{"compound": "tetragonal (P42/nmc) HfO2 with Y on 12.5% of the cation sites and compensating vacancies on 3.12% of the O sites, with the dopants filling adjacent cation planes in turn, normal to the polar phase's a axis", "system": "relaxed lattice, Hf28Y4O62 simulation cell", "method": "r2SCAN+rVV10", "remark": "the tetragonal cell is distorted, and is tetragonal only on average", "mean BEC of Y [e]": 3.97, "mean BEC of Hf [e]": 5.18, "mean BEC of O [e]": -2.60}
{"compound": "tetragonal (P42/nmc) Hf0.5Zr0.5O2 co-doped with 6.25 at.% Y and 6.25 at.% Ta (cation basis)", "system": "relaxed lattice parameters and positions (zero stress), one Hf14Zr14Y2Ta2O64 SQS, no configurational averaging", "method": "r2SCAN+rVV10", "mean BEC of Y [e]": 4.01, "mean BEC of Hf [e]": 5.31, "mean BEC of Zr [e]": 5.41, "mean BEC of Ta [e]": 6.12, "mean BEC of O [e]": -2.66}
{"compound": "Y-doped m-Hf0.5Zr0.5O2 (P21/c), 12.5 cat% Y, with 3.12% compensating O vacancies", "system": "in-plane lattice fixed to the polar phase's (111) plane at +2% biaxial strain, most stable orientation of this phase, one Hf14Zr14Y4O62 special quasirandom structure", "method": "r2SCAN+rVV10", "mean BEC of Y [e]": 3.96, "mean BEC of Hf [e]": 5.13, "mean BEC of Zr [e]": 5.19, "mean BEC of O [e]": -2.59}
{"compound": "polar orthorhombic (Pca21) ZrO2 with Y on 6.25% of the cation sites and compensating vacancies on 1.56% of the O sites", "system": "(001) film at +3% biaxial strain, one quasi-random Zr30Y2O63 cell", "method": "r2SCAN+rVV10", "mean BEC of Y [e]": 3.96, "mean BEC of Zr [e]": 5.33, "mean BEC of O [e]": -2.67}
{"compound": "tetragonal (P42/nmc) Hf0.5Zr0.5O2 co-doped with Y on 12.5% and Ce on 6.25% of the cation sites, with compensating vacancies on 3.12% of the O sites", "system": "relaxed lattice parameters and positions (zero stress), one Hf13Zr13Y4Ce2O62 SQS, no configurational averaging", "method": "r2SCAN+rVV10", "remark": "the tetragonal cell is distorted, and is tetragonal only on average; nearer to cubic than to tetragonal", "mean BEC of Y [e]": 3.98, "mean BEC of Hf [e]": 5.24, "mean BEC of Zr [e]": 5.37, "mean BEC of Ce [e]": 5.24, "mean BEC of O [e]": -2.65}
{"compound": "tetragonal (P42/nmc) HfO2 with Y on 6.25% of the cation sites and compensating vacancies on 1.56% of the O sites", "system": "clamped to the polar phase's (111) plane at -2% biaxial strain, in its own lowest orientation, one quasi-random Hf30Y2O63 cell", "method": "r2SCAN+rVV10", "remark": "the tetragonal cell is distorted, and is tetragonal only on average", "mean BEC of Y [e]": 3.97, "mean BEC of Hf [e]": 5.16, "mean BEC of O [e]": -2.59}
{"compound": "polar orthorhombic (Pca21) HfO2 with Y on 6.25% of the cation sites and Nb on 6.25% of the cation sites", "system": "(001) film at +2% biaxial strain, one quasi-random Hf28Y2Nb2O64 cell", "method": "r2SCAN+rVV10", "mean BEC of Y [e]": 3.99, "mean BEC of Hf [e]": 5.22, "mean BEC of Nb [e]": 6.12, "mean BEC of O [e]": -2.60}
{"compound": "tetragonal (P42/nmc) ZrO2 with Y on 12.5% of the cation sites and compensating vacancies on 3.12% of the O sites, with the dopants filling adjacent cation planes in turn, normal to the polar phase's a axis", "system": "relaxed lattice, Zr28Y4O62 simulation cell", "method": "r2SCAN+rVV10", "remark": "the tetragonal cell is distorted, and is tetragonal only on average", "mean BEC of Y [e]": 4.01, "mean BEC of Zr [e]": 5.37, "mean BEC of O [e]": -2.68}
{"compound": "tetragonal (P42/nmc) Hf0.5Zr0.5O2:Y with Y at a cation-site fraction of 6.25% and compensating V_O at an O-site fraction of 1.56%", "system": "in-plane lattice fixed to the polar phase's (001) plane at +2% biaxial strain, most stable orientation of this phase, one Hf15Zr15Y2O63 special quasirandom structure", "method": "r2SCAN+rVV10", "remark": "the tetragonal cell is distorted, and is tetragonal only on average", "mean BEC of Y [e]": 3.90, "mean BEC of Hf [e]": 5.06, "mean BEC of Zr [e]": 5.16, "mean BEC of O [e]": -2.56}
{"compound": "Y/F co-substituted tetragonal ZrO2 of space group P42/nmc, with Y on 6.25% of cation sites and F on 3.12% of anion sites", "system": "relaxed lattice parameters and positions (zero stress), one Zr30Y2O62F2 SQS, no configurational averaging", "method": "r2SCAN+rVV10", "mean BEC of Y [e]": 4.00, "mean BEC of Zr [e]": 5.41, "mean BEC of O [e]": -2.70, "mean BEC of F [e]": -1.60}
{"compound": "monoclinic (P21/c) Hf0.5Zr0.5O2 with Y on 6.25% and Sc on 6.25% of cation sites and compensating vacancies on 3.12% of O sites", "system": "relaxed lattice parameters and positions (zero stress), one Hf14Zr14Y2Sc2O62 SQS, no configurational averaging", "method": "r2SCAN+rVV10", "mean BEC of Y [e]": 3.90, "mean BEC of Hf [e]": 5.11, "mean BEC of Zr [e]": 5.17, "mean BEC of Sc [e]": 3.93, "mean BEC of O [e]": -2.57}
{"compound": "tetragonal (P42/nmc) HfO2 co-doped with 6.25 at.% Y and 6.25 at.% Ta (cation basis)", "system": "in-plane lattice fixed to the polar phase's (001) plane at 0% biaxial strain, most stable orientation of this phase, one Hf28Y2Ta2O64 special quasirandom structure", "method": "r2SCAN+rVV10", "remark": "the tetragonal cell is distorted, and is tetragonal only on average", "mean BEC of Y [e]": 3.99, "mean BEC of Hf [e]": 5.25, "mean BEC of Ta [e]": 6.14, "mean BEC of O [e]": -2.61}
{"compound": "Y,Ce-codoped polar orthorhombic (Pca2_1) HfO2 with Y on 12.5% and Ce on 6.25% of the cation sites and compensating vacancies on 3.12% of the O sites", "system": "relaxed lattice parameters and positions (zero stress), one Hf26Y4Ce2O62 SQS, no configurational averaging", "method": "r2SCAN+rVV10", "remark": "the polar phase is strongly distorted", "mean BEC of Y [e]": 3.94, "mean BEC of Hf [e]": 5.19, "mean BEC of Ce [e]": 5.25, "mean BEC of O [e]": -2.60}
{"compound": "tetragonal (P42/nmc) Hf0.5Zr0.5O2 co-doped with Y on 3.12% and Gd on 3.12% of the cation sites, with compensating vacancies on 1.56% of the O sites", "system": "relaxed lattice parameters and positions (zero stress), one Hf15Zr15YGdO63 SQS, no configurational averaging", "method": "r2SCAN+rVV10", "mean BEC of Y [e]": 3.97, "mean BEC of Hf [e]": 5.28, "mean BEC of Zr [e]": 5.39, "mean BEC of Gd [e]": 4.06, "mean BEC of O [e]": -2.67}
{"compound": "tetragonal (P42/nmc) HfO2 co-doped with 3.12 at.% Y and 3.12 at.% Ta (cation basis)", "system": "relaxed lattice parameters and positions (zero stress), one Hf30YTaO64 SQS, no configurational averaging", "method": "r2SCAN+rVV10", "remark": "the cell is held, and may deform if free", "mean BEC of Y [e]": 3.98, "mean BEC of Hf [e]": 5.27, "mean BEC of Ta [e]": 6.07, "mean BEC of O [e]": -2.63}
{"compound": "yttrium-doped tetragonal ZrO2 (P42/nmc), 6.25% of cation sites, with O vacancies on 1.56% (compensating) plus 1.56% (uncompensated) of O sites", "system": "relaxed lattice parameters and positions (zero stress), one Zr30Y2O62 SQS, no configurational averaging", "method": "r2SCAN+rVV10", "mean BEC of Y [e]": 4.02, "mean BEC of Zr [e]": 5.37, "mean BEC of O [e]": -2.73}
{"compound": "ZrO2:Y,Nb (6.25 and 6.25 cat%, respectively) in the monoclinic P21/c phase", "system": "in-plane lattice fixed to the polar phase's (001) plane at 0% biaxial strain, most stable orientation of this phase, one Zr28Y2Nb2O64 special quasirandom structure", "method": "r2SCAN+rVV10", "mean BEC of Y [e]": 4.00, "mean BEC of Zr [e]": 5.32, "mean BEC of Nb [e]": 6.29, "mean BEC of O [e]": -2.65}
{"compound": "Y- and V-codoped o-ZrO2 (Pca2₁), Y at 9.38% and V at 9.38% of the cation sublattice", "system": "relaxed lattice parameters and positions (zero stress), one Zr26Y3V3O64 SQS, no configurational averaging", "method": "r2SCAN+rVV10", "remark": "the polar phase is strongly distorted", "mean BEC of Y [e]": 4.07, "mean BEC of Zr [e]": 5.43, "mean BEC of V [e]": 5.57, "mean BEC of O [e]": -2.66}
{"compound": "baddeleyite-type (P21/c) HfO2 with Y substituting 6.25% of the cations, dopant-compensating vacancies on 1.56% of the O sites and additional uncompensated vacancies on 3.12% of the O sites", "system": "relaxed lattice parameters and positions (zero stress), one Hf30Y2O61 SQS, no configurational averaging", "method": "r2SCAN+rVV10", "mean BEC of Y [e]": 4.03, "mean BEC of Hf [e]": 5.02, "mean BEC of O [e]": -2.60}
{"compound": "tetragonal (P42/nmc) Hf0.5Zr0.5O2 co-doped with 9.38 at.% Y and 9.38 at.% P (cation basis)", "system": "relaxed lattice parameters and positions (zero stress), one Hf13Zr13Y3P3O64 SQS, no configurational averaging", "method": "r2SCAN+rVV10", "remark": "the tetragonal cell is distorted, and is tetragonal only on average", "mean BEC of Y [e]": 4.01, "mean BEC of Hf [e]": 5.22, "mean BEC of Zr [e]": 5.32, "mean BEC of P [e]": 4.06, "mean BEC of O [e]": -2.52}
{"compound": "monoclinic (P21/c) Hf0.5Zr0.5O2 with Y on 12.5% and Ge on 6.25% of cation sites and compensating vacancies on 3.12% of O sites", "system": "relaxed lattice parameters and positions (zero stress), one Hf13Zr13Y4Ge2O62 SQS, no configurational averaging", "method": "r2SCAN+rVV10", "mean BEC of Y [e]": 3.96, "mean BEC of Hf [e]": 5.08, "mean BEC of Zr [e]": 5.17, "mean BEC of Ge [e]": 4.19, "mean BEC of O [e]": -2.54}
{"compound": "polar orthorhombic (Pca21) Hf0.5Zr0.5O2 with Y on 6.25% of the cation sites, Ce on 3.12% of the cation sites and compensating vacancies on 1.56% of the O sites", "system": "stress-free, one quasi-random Zr15Hf14Y2CeO63 cell", "method": "r2SCAN+rVV10", "mean BEC of Y [e]": 4.00, "mean BEC of Hf [e]": 5.23, "mean BEC of Zr [e]": 5.31, "mean BEC of Ce [e]": 5.26, "mean BEC of O [e]": -2.64}
{"compound": "tetragonal (P42/nmc) ZrO2 co-doped with 3.12 at.% Y and 3.12 at.% Nb (cation basis)", "system": "relaxed lattice parameters and positions (zero stress), one Zr30YNbO64 SQS, no configurational averaging", "method": "r2SCAN+rVV10", "mean BEC of Y [e]": 4.02, "mean BEC of Zr [e]": 5.46, "mean BEC of Nb [e]": 6.07, "mean BEC of O [e]": -2.72}
{"compound": "tetragonal (P42/nmc) ZrO2 with Y on 6.25% of the cation sites, Sc on 6.25% of the cation sites and compensating vacancies on 3.12% of the O sites", "system": "stress-free, one quasi-random Zr28Y2Sc2O62 cell", "method": "r2SCAN+rVV10", "mean BEC of Y [e]": 3.98, "mean BEC of Zr [e]": 5.39, "mean BEC of Sc [e]": 3.94, "mean BEC of O [e]": -2.69}